Computed values

When a N–As defect pair (N_i–As_N) in α-gallium mononitride (net magnetization 1 μB (q = 0), 0 μB (q = -1)) is calculated with DD-r2SCAN (remark: the pair isn't bound at some charges), the ΔQ (0/-1) is 2.36 amu^½ Å and the maximum displacement of any atom between the q = 0 and q = -1 geometries is 0.19 Å.